| Formula | System | Method | Remark | C_Q (e²qQ/h) of ⁶⁷Zn [MHz] |
|---|---|---|---|---|
| a-InGaZnO4 model prepared by cooling at 3 K/ps | Zn atom (bonded to 4 O at 1.93 to 2.13 Å) (the lower in coupling of 2 such), no defects, quench #2 | HSE06 on r2SCAN geometries | such values missed their lab check; a learned potential made the glass | 22.3 |